Calculated properties

Crystal & Space group & Case & Method & Result \\
\hline
LaFeO$_3$ & Pm$\bar{3}$m & lattice fixed to that of LaAlO$_3$ & PBE & average nearest-neighbor distance ⟨d$_{NN}$⟩ 2.068 Å; average of the 6 shortest interatomic distances from the Fe site 1.910 Å \\
wurtzite ZnSe & P6$_3$mc & +2.4% biaxial strain in (10$\bar{1}$0), no Poisson relaxation & PBE & average nearest-neighbor distance ⟨d$_{NN}$⟩ 2.510 Å; shortest bond length from Se to its first coordination sphere 2.510 Å; distance from Se to its farthest first-shell neighbor 2.541 Å \\
Pb$_2$CGe & P6$_3$mc & uniaxial ε_[1$\bar{1}$00] = +3.6%, ε$_⊥$ = 0 & PBE & average nearest-neighbor distance ⟨d$_{NN}$⟩ 2.480 Å; shortest bond length from C to its first coordination sphere 2.353 Å; distance from C to its farthest first-shell neighbor 2.527 Å \\
HfZrTi2O8 & P422 & -4.5% uniaxial strain along [110], other dimensions held & r²SCAN & average nearest-neighbor distance ⟨d$_{NN}$⟩ 1.904 Å; shortest bond length from O to its first coordination sphere 1.856 Å; distance from O to its farthest first-shell neighbor 1.863 Å \\
AsTaO$_4$ & Cmmm & lattice fixed to that of SbTaO$_4$ & PBEsol & average nearest-neighbor distance ⟨d$_{NN}$⟩ 2.058 Å; average of the 6 shortest interatomic distances from the As site 2.230 Å \\
ScHf2TaO8 & I-4 & +3% biaxial strain in the (001) plane, other dimensions held & PBEsol & average nearest-neighbor distance ⟨d$_{NN}$⟩ 2.022 Å; shortest bond length from Sc to its first coordination sphere 2.136 Å; distance from Sc to its farthest first-shell neighbor 2.136 Å \\
Sn3S4Se2 & - & sheet & PBEsol & average nearest-neighbor distance ⟨d$_{NN}$⟩ 2.600 Å; thickness d from the bottommost to the topmost atom 3.110 Å; cell parameter a 3.699 Å; unit-cell parameter b 19.20 Å; average of the 6 shortest interatomic distances from the Sn site 2.617 Å \\
HfMoSe₄ & - & free-standing 2D crystal & PBEsol & average nearest-neighbor distance ⟨d$_{NN}$⟩ 2.566 Å; thickness d from the bottommost to the topmost atom 3.407 Å; cell parameter a 3.410 Å; unit-cell parameter b 5.998 Å; average of the 6 shortest interatomic distances from the Hf site 2.640 Å \\